When γ′-Ni₃Al (space group Pm3̄m, cubic) is calculated with r2SCANh, the atomic volume is 10.9 A^3/atom.